{"formula": "monoclinic CdF₆InV", "sg": "C2, monoclinic", "xc": "r2SCAN+U", "mean atoms-in-molecules (AIM) charge on Cd [e]": 1.50, "mean atoms-in-molecules (AIM) charge on In [e]": 1.00, "mean atoms-in-molecules (AIM) charge on V [e]": 2.11, "mean atoms-in-molecules (AIM) charge on F [e]": -0.77}